Crystal & System & Method & Remark & q_Co (Hirshfeld, product 1) [e] \\
\hline
gas-phase abstraction Co(tmeda)Cl$_{2}$ + O → Co(CH$_{3}$N(CH$_{2}$)CH$_{2}$CH$_{2}$N(CH$_{3}$)CH$_{3}$)Cl$_{2}$ + OH & tmeda: tetramethylethylenediamine & ωB97X-D3(BJ) & spin-contaminated & 0.19 \\